Computed values

interstitial H in amorphous InGaZnO4 of low density (5.24 g/cm³), 168-atom sample no. 7, Fermi level at the conduction band minimum, against ½H2 by HSE (remark: a learned potential made the glass; not checked against measurements) → formation energy at the most stable site (charge +1) -1.08 eV, formation energy at the most stable site (charge -1, counting only the hydride at -1) 0.35 eV